* Cu₂C₄N₂H₃SCl (P1̄, #2): r²SCAN+rVV10 single-crystal elastic constant C45 -2.3 GPa, single-crystal elastic constant C46 -0.4 GPa, single-crystal elastic constant C56 -1.9 GPa
* KCaRhH6 (F-43m): r²SCAN enthalpy of formation -0.53 eV per atom
* calcium monocarbide (P4/mmm, #123): HSE06 calculated energy band gap 0.00 eV
* LiMn2Cr3O8 (R3m): HSE06 calculated energy band gap 2.33 eV